DFT results

- GaN (wurtzite), B content 16.7% of cation sites, film orientation (0001), biaxial strain -2%, one Ga40B8N48 SQS, switching path: uniform, via layered hexagonal: DFT-r2SCAN (remark: the same calculation in r2SCAN+rVV10 missed its lab check; real films switch at far lower fields) forward intrinsic coercive field (maximum-slope estimate from the switching path) 43.1 MV/cm, intrinsic coercive field from the maximum slope of the switching path, backward 40.7 MV/cm